{"compound": "α-quartz SiO₂", "system": "B_Si-C_O, C1 geometry, q = +1", "method": "RPBE at r2SCAN's lattice", "average distance between the defect B atom and 2 neighboring O atoms [Å]": 1.349, "length of the defect's C-O bond [Å]": 1.286}
{"compound": "Pca2₁ ZrO₂ with 6.25% Ga on cation sites, compensated by vacancies on 1.56% of O sites", "system": "zero pressure, one Zr₃₀Ga₂O₆₃ SQS", "method": "PBEsol", "remark": "not checked against measurements", "a-axis length [Å]": 5.247, "unit-cell parameter b [Å]": 5.041, "c-axis lattice parameter [Å]": 5.067}
{"compound": "gas-phase oxidative addition Ru(C2H5)Cp(CO) + NH3 → RuH(C2H5)(NH2)Cp(CO)", "method": "ωB97X-D3(BJ)", "S(products) − S(reactants) at 298 K and 1 bar [J/(mol K)]": -150.9, "reaction zero-point energy change ΔE_ZPE [kJ mol⁻¹]": 7.2}
{"compound": "cubic RuAl", "space_group": "Pm3̄m", "system": "free-standing 1.48 nm thick (110) film, 7 monolayers", "method": "PBEsol on rescaled r2SCAN geometries", "remark": "functionals differ widely on its moments", "largest atomic moment, m_max [Bohr magnetons]": 0.00}
{"compound": "ZrO2", "space_group": "P42/nmc", "system": "Li on Zr's site", "method": "DD-RSH-CAM", "remark": "a further charge may be stable", "maximum stable charge state, q_max [e]": 2, "lowest thermodynamically stable charge state [e]": -3}
{"compound": "WC", "space_group": "P-6m2", "system": "free-standing 0.71 nm thick (0001) film, 5 atomic layers, both faces W-terminated, 300 K, current along [1-100]", "method": "r²SCAN", "remark": "not checked against measurements", "ballistic conductance per unit width [G₀/nm]": 4.70, "ballistic electrical conductance divided by cross-section area [×10¹⁵ S/m²]": 0.513, "ballistic G/A as a fraction of the bulk value": 1.94, "conductivity relative to bulk at the same constant relaxation time": 1.75}
{"compound": "surface reaction N₂H₄(ads) → 2 NH₂(ads) on Ru(0001) with 1.3 preadsorbed Cp ligands per nm²", "system": "periodic surface cell of 1.59 square nanometres", "method": "optB88-vdW//rev-vdW-DF2", "remark": "the same calculation in rev-vdW-DF2 missed its lab check on clean surfaces' barriers", "E_a from the adsorbed reactant [eV]": 0.27, "reverse activation barrier from the separately adsorbed products [eV]": 2.13}
{"compound": "gaseous ZnCl(hmds)", "system": "name: (bis(trimethylsilyl)amido)chlorozinc", "method": "ωB97M-V//ωB97X-D3(BJ)", "N(2p) character of the hole left by vertical ionisation [%]": 66, "C(2p) character of the hole left by vertical ionisation [%]": 23, "root-mean-square radius of the orbital emptied on vertical ionisation [Å]": 1.9}